Calculated properties

According to DFT (r2SCAN), NbMn4Fe [F-43m] has an enthalpy of formation of 0.13 eV atom⁻¹.
According to DFT (r2SCAN), Zn2GaAl8 [C2/m] has an enthalpy of formation of 0.04 eV atom⁻¹.